First-principles data

compound, space group, functional, result
Pb2RbF5, Immm, DFT-r2SCAN, occupation n_4p per Rb atom 6.0; Rb 4p-band center vs. VBM (occupied states) -8.93 eV; occupation n_6s per Pb atom 1.9; Pb 6s-band center vs. VBM (occupied states) -4.66 eV; occupation n_6p per Pb atom 0.7; Pb 6p-band center vs. VBM (occupied states) -3.37 eV
ZnPt2ScLa, I-4m2, DFT-r2SCAN, occupation n_5d per La atom 2.2; centre of gravity of the occupied La 5d states with respect to the Fermi energy -2.76 eV; occupation n_4f per La atom 0.2; centre of gravity of the occupied La 4f states with respect to the Fermi energy -2.39 eV; occupation n_3d per Sc atom 1.9; centre of gravity of the occupied Sc 3d states with respect to the Fermi energy -2.60 eV
Ga5Cu3Y2, Ibam, DFT-r2SCAN, occupation n_4p per Ga atom 2.4; centre of gravity of the occupied Ga 4p states with respect to the Fermi energy -3.19 eV
Pt2GaSn, P-6m2, DFT-r2SCAN, occupation n_5s per Sn atom 1.4; centre of gravity of the occupied Sn 5s states with respect to the Fermi energy -7.84 eV; occupation n_5p per Sn atom 2.4; centre of gravity of the occupied Sn 5p states with respect to the Fermi energy -4.09 eV
In2SiSeS2, C2/m, r2SCAN+rVV10, occupation n_3p per S atom 4.6; S 3p-band center vs. VBM (occupied states) -3.73 eV
Bi4PtPd2, R-3m, DFT-r2SCAN, occupation n_6p per Bi atom 3.1; centre of gravity of the occupied Bi 6p states with respect to the Fermi energy -3.33 eV
In2Cu4MgSc, P4/mmm, DFT-r2SCAN, occupation n_3d per Sc atom 2.0; centre of gravity of the occupied Sc 3d states with respect to the Fermi energy -2.16 eV; occupation n_3d per Cu atom 9.8; centre of gravity of the occupied Cu 3d states with respect to the Fermi energy -3.40 eV; occupation n_5s per In atom 1.3; centre of gravity of the occupied In 5s states with respect to the Fermi energy -6.46 eV
SnNi14Ti, P4/mmm, DFT-r2SCAN, occupation n_3d per Ti atom 2.9; centre of gravity of the occupied Ti 3d states with respect to the Fermi energy -2.71 eV; occupation n_3d per Ni atom 8.8; centre of gravity of the occupied Ni 3d states with respect to the Fermi energy -2.21 eV; occupation n_5s per Sn atom 1.4; centre of gravity of the occupied Sn 5s states with respect to the Fermi energy -9.19 eV
YAu2In2, Pmmn, DFT-r2SCAN, occupation n_5p per In atom 2.2; centre of gravity of the occupied In 5p states with respect to the Fermi energy -3.17 eV
Ca2Pd6Sn, C2/m, DFT-r2SCAN, occupation n_4d per Pd atom 9.5; centre of gravity of the occupied Pd 4d states with respect to the Fermi energy -2.75 eV; occupation n_5s per Sn atom 1.4; centre of gravity of the occupied Sn 5s states with respect to the Fermi energy -8.18 eV; occupation n_5p per Sn atom 2.8; centre of gravity of the occupied Sn 5p states with respect to the Fermi energy -3.65 eV
RhNiCa2N2, Pmmm, DFT-r2SCAN, occupation n_3d per Ni atom 8.6; centre of gravity of the occupied Ni 3d states with respect to the Fermi energy -2.13 eV; occupation n_4d per Rh atom 8.1; centre of gravity of the occupied Rh 4d states with respect to the Fermi energy -2.60 eV; occupation n_2p per N atom 4.4; centre of gravity of the occupied N 2p states with respect to the Fermi energy -4.34 eV
BiMnIn2S6, P21/m, r2SCAN+rVV10, occupation n_6s per Bi atom 1.9; Bi 6s-band center vs. VBM (occupied states) -9.86 eV; occupation n_6p per Bi atom 2.2; occupation n_3d per Mn atom 5.3; Mn 3d-band center vs. VBM (occupied states) -2.54 eV; occupation n_5s per In atom 0.9
Sn2Zn2Sc, Cmcm, DFT-r2SCAN, occupation n_5p per Sn atom 3.0; centre of gravity of the occupied Sn 5p states with respect to the Fermi energy -3.34 eV
In2HgI8, C2/m, r2SCAN+rVV10, occupation n_5d per Hg atom 10; Hg 5d-band center vs. VBM (occupied states) -6.16 eV; occupation n_5s per In atom 1.1; In 5s-band center vs. VBM (occupied states) -5.89 eV; occupation n_5p per In atom 1.6; occupation n_5p per I atom 5.3
TiMoB3, Cmcm, DFT-r2SCAN, occupation n_3d per Ti atom 2.9; centre of gravity of the occupied Ti 3d states with respect to the Fermi energy -3.36 eV; occupation n_4d per Mo atom 5.1; centre of gravity of the occupied Mo 4d states with respect to the Fermi energy -3.78 eV; occupation n_2p per B atom 2.5; centre of gravity of the occupied B 2p states with respect to the Fermi energy -5.38 eV
TiVCr, Amm2, DFT-r2SCAN, occupation n_3d per Ti atom 2.8; centre of gravity of the occupied Ti 3d states with respect to the Fermi energy -1.03 eV; occupation n_3d per V atom 4.0; centre of gravity of the occupied V 3d states with respect to the Fermi energy -1.27 eV; occupation n_3d per Cr atom 5.3; centre of gravity of the occupied Cr 3d states with respect to the Fermi energy -1.51 eV
TcNb2Ba4O12, R3m, DFT-r2SCAN, occupation n_5p per Ba atom 5.9; Ba 5p-band center vs. VBM (occupied states) -11.84 eV; occupation n_4d per Nb atom 2.6; Nb 4d-band center vs. VBM (occupied states) -4.61 eV; occupation n_4d per Tc atom 4.4; Tc 4d-band center vs. VBM (occupied states) -5.73 eV
HfCr2S4, C2/m, DFT-r2SCAN, occupation n_3d per Cr atom 4.7; centre of gravity of the occupied Cr 3d states with respect to the Fermi energy -2.92 eV; occupation n_5d per Hf atom 2.9; occupation n_3p per S atom 4.7; centre of gravity of the occupied S 3p states with respect to the Fermi energy -4.61 eV
Ni14VAs, P4/mmm, DFT-r2SCAN, occupation n_3d per V atom 3.9; centre of gravity of the occupied V 3d states with respect to the Fermi energy -2.71 eV; occupation n_3d per Ni atom 8.8; centre of gravity of the occupied Ni 3d states with respect to the Fermi energy -2.27 eV; occupation n_4s per As atom 1.7; centre of gravity of the occupied As 4s states with respect to the Fermi energy -12.95 eV
Zn3Co2Si, Fd-3m, DFT-r2SCAN, occupation n_3d per Co atom 8.2; centre of gravity of the occupied Co 3d states with respect to the Fermi energy -2.01 eV; occupation n_3d per Zn atom 10; centre of gravity of the occupied Zn 3d states with respect to the Fermi energy -7.64 eV; occupation n_3p per Si atom 3.3; centre of gravity of the occupied Si 3p states with respect to the Fermi energy -4.96 eV
BiGa2Pd8, C2/m, DFT-r2SCAN, occupation n_6s per Bi atom 1.7; centre of gravity of the occupied Bi 6s states with respect to the Fermi energy -11.45 eV; occupation n_6p per Bi atom 3.0; centre of gravity of the occupied Bi 6p states with respect to the Fermi energy -4.08 eV
YPt2Sn2, P4/nmm, DFT-r2SCAN, occupation n_5p per Sn atom 2.8; centre of gravity of the occupied Sn 5p states with respect to the Fermi energy -3.78 eV
MoTeS, R3m, r2SCAN+rVV10, occupation n_3p per S atom 4.4; S 3p-band center vs. VBM (occupied states) -3.99 eV
TaWMoCr, F-43m, DFT-r2SCAN, occupation n_3d per Cr atom 5.2; centre of gravity of the occupied Cr 3d states with respect to the Fermi energy -1.66 eV
KAgMnBr6, P312, r2SCAN+U+rVV10, occupation n_4p per Br atom 5.5; Br 4p-band center vs. VBM (occupied states) -1.85 eV
CuSrSi, P-6m2, DFT-r2SCAN, occupation n_3d per Cu atom 9.7; centre of gravity of the occupied Cu 3d states with respect to the Fermi energy -3.11 eV; occupation n_3p per Si atom 3.8; centre of gravity of the occupied Si 3p states with respect to the Fermi energy -1.82 eV
stringhamite (CaCuSiO4·H2O), -, r2SCAN+U, occupation n_2p per O atom 5.2; O 2p-band center vs. VBM (occupied states) -2.93 eV
U2AcCs3S9, P-3m1, r2SCAN+rVV10, occupation n_5p per Cs atom 6.0; Cs 5p-band center vs. VBM (occupied states) -7.46 eV; occupation n_6d per Ac atom 1.9; occupation n_5f per Ac atom 0.5; Ac 5f-band center vs. VBM (occupied states) -2.53 eV; occupation n_6d per U atom 2.9
GaInHfSc, P4mm, DFT-r2SCAN, occupation n_3d per Sc atom 1.9; centre of gravity of the occupied Sc 3d states with respect to the Fermi energy -1.52 eV; occupation n_5d per Hf atom 3.1; centre of gravity of the occupied Hf 5d states with respect to the Fermi energy -1.97 eV; occupation n_5s per In atom 1.1; centre of gravity of the occupied In 5s states with respect to the Fermi energy -6.15 eV
InY6La, P4/mmm, DFT-r2SCAN, occupation n_5d per La atom 2.7; centre of gravity of the occupied La 5d states with respect to the Fermi energy -0.95 eV; occupation n_4f per La atom 0.1; centre of gravity of the occupied La 4f states with respect to the Fermi energy -0.55 eV; occupation n_4d per Y atom 2.0; centre of gravity of the occupied Y 4d states with respect to the Fermi energy -1.01 eV
PbNaSI, R3m, r2SCAN+rVV10, occupation n_6s per Pb atom 2.0; Pb 6s-band center vs. VBM (occupied states) -6.75 eV; occupation n_6p per Pb atom 1.6; occupation n_3p per S atom 4.9; S 3p-band center vs. VBM (occupied states) -1.75 eV; occupation n_5p per I atom 5.5
PdSc2S, Cmcm, DFT-r2SCAN, occupation n_3d per Sc atom 1.8; centre of gravity of the occupied Sc 3d states with respect to the Fermi energy -2.68 eV; occupation n_4d per Pd atom 9.3; centre of gravity of the occupied Pd 4d states with respect to the Fermi energy -3.56 eV; occupation n_3p per S atom 4.8; centre of gravity of the occupied S 3p states with respect to the Fermi energy -5.37 eV